Within r2SCAN meta-GGA, CaBe2Ge2-type TbIr2Si2 (remark: metallic, and in good metals electrons carry most of the heat) is found to have a bulk over shear modulus of 2.72, a longitudinal sound speed of 4.92 km/s, a transverse sound speed of 2.45 km/s, a mean sound speed of 2.74 km/s, a Debye temperature of 320 K and a minimum lattice thermal conductivity of 0.84 W/(m K). Within r2SCAN meta-GGA, MnScAlS4 (space group Imma) is found to have a bulk over shear modulus of 2.19, a longitudinal sound speed of 6.73 km/s, a transverse sound speed of 3.58 km/s, a mean sound speed of 4.00 km/s, a Debye temperature of 440 K and a minimum lattice thermal conductivity of 1.1 W/(m K). Within r2SCAN+rVV10, PdPt2Bi4 (space group C2/m) (remark: metallic, and in good metals electrons carry most of the heat) is found to have a bulk over shear modulus of 3.00, a longitudinal sound speed of 3.00 km/s, a transverse sound speed of 1.44 km/s, a mean sound speed of 1.62 km/s, a Debye temperature of 166 K and a minimum lattice thermal conductivity of 0.39 W/(m K). YCu6O8 (space group Fm-3m) was studied in r2SCAN meta-GGA (remark: metallic, and in good metals electrons carry most of the heat), where its bulk over shear modulus equals 3.18, its longitudinal sound speed equals 6.35 km/s, its transverse sound speed equals 2.99 km/s, its mean sound speed equals 3.37 km/s, its Debye temperature equals 425 K and its minimum lattice thermal conductivity equals 1.2 W/(m K). calcium diazenide (space group C2/c) was studied in r2SCAN meta-GGA (remark: metallic, and in good metals electrons carry most of the heat), where its bulk over shear modulus equals 1.91, its longitudinal sound speed equals 6.69 km/s, its transverse sound speed equals 3.71 km/s, its mean sound speed equals 4.14 km/s, its Debye temperature equals 525 K and its minimum lattice thermal conductivity equals 1.4 W/(m K). Gd3BiO7 (space group P-1) was studied in r2SCAN meta-GGA, where its bulk over shear modulus equals 2.04, its longitudinal sound speed equals 5.39 km/s, its transverse sound speed equals 2.94 km/s, its mean sound speed equals 3.28 km/s, its Debye temperature equals 401 K and its minimum lattice thermal conductivity equals 1.1 W/(m K). Within r2SCAN meta-GGA, AgPd2Se3 (space group P-3m1) is found to have a bulk over shear modulus of 3.22, a longitudinal sound speed of 3.41 km/s, a transverse sound speed of 1.60 km/s, a mean sound speed of 1.80 km/s, a Debye temperature of 196 K and a minimum lattice thermal conductivity of 0.49 W/(m K). Within r2SCAN meta-GGA, Cu2HfSeS2 (space group C2/m) is found to have a bulk over shear modulus of 2.23, a longitudinal sound speed of 3.68 km/s, a transverse sound speed of 1.95 km/s, a mean sound speed of 2.18 km/s, a Debye temperature of 240 K and a minimum lattice thermal conductivity of 0.58 W/(m K). La2MgCSb (space group P4/mmm) was studied in r2SCAN meta-GGA (remark: metallic, and in good metals electrons carry most of the heat), where its bulk over shear modulus equals 1.53, its longitudinal sound speed equals 4.79 km/s, its transverse sound speed equals 2.83 km/s, its mean sound speed equals 3.13 km/s, its Debye temperature equals 319 K and its minimum lattice thermal conductivity equals 0.68 W/(m K). Within r2SCAN meta-GGA, V5CrGa2 (space group I4/mmm) (remark: metallic, and in good metals electrons carry most of the heat) is found to have a bulk over shear modulus of 1.71, a longitudinal sound speed of 6.43 km/s, a transverse sound speed of 3.69 km/s, a mean sound speed of 4.09 km/s, a Debye temperature of 514 K and a minimum lattice thermal conductivity of 1.4 W/(m K). Within r2SCAN meta-GGA, Mg4Ni2Ga3 (space group C2/m) (remark: metallic, and in good metals electrons carry most of the heat) is found to have a bulk over shear modulus of 1.81, a longitudinal sound speed of 5.20 km/s, a transverse sound speed of 2.93 km/s, a mean sound speed of 3.26 km/s, a Debye temperature of 381 K and a minimum lattice thermal conductivity of 0.95 W/(m K). Sn3SbTe4 (space group I4/mmm) was studied in r2SCAN+rVV10 (remark: metallic, and in good metals electrons carry most of the heat), where its bulk over shear modulus equals 3.10, its longitudinal sound speed equals 3.24 km/s, its transverse sound speed equals 1.54 km/s, its mean sound speed equals 1.73 km/s, its Debye temperature equals 163 K and its minimum lattice thermal conductivity equals 0.35 W/(m K). Within r2SCAN meta-GGA, CaHfAs2 (space group R-3m) (remark: metallic, and in good metals electrons carry most of the heat) is found to have a bulk over shear modulus of 1.44, a longitudinal sound speed of 4.75 km/s, a transverse sound speed of 2.85 km/s, a mean sound speed of 3.15 km/s, a Debye temperature of 331 K and a minimum lattice thermal conductivity of 0.72 W/(m K). Sr6MgAg (space group I4/mmm) was studied in r2SCAN meta-GGA (remark: metallic, and in good metals electrons carry most of the heat), where its bulk over shear modulus equals 1.67, its longitudinal sound speed equals 3.04 km/s, its transverse sound speed equals 1.76 km/s, its mean sound speed equals 1.95 km/s, its Debye temperature equals 164 K and its minimum lattice thermal conductivity equals 0.29 W/(m K). Within r2SCAN+U, Fe4Nb2O9 (space group Cc) is found to have a bulk over shear modulus of 3.49, a longitudinal sound speed of 6.47 km/s, a transverse sound speed of 2.95 km/s, a mean sound speed of 3.32 km/s, a Debye temperature of 441 K and a minimum lattice thermal conductivity of 1.4 W/(m K). Within r2SCAN meta-GGA, Mg2CuGa3 (space group Pmm2) (remark: metallic, and in good metals electrons carry most of the heat) is found to have a bulk over shear modulus of 3.34, a longitudinal sound speed of 4.17 km/s, a transverse sound speed of 1.93 km/s, a mean sound speed of 2.17 km/s, a Debye temperature of 251 K and a minimum lattice thermal conductivity of 0.67 W/(m K).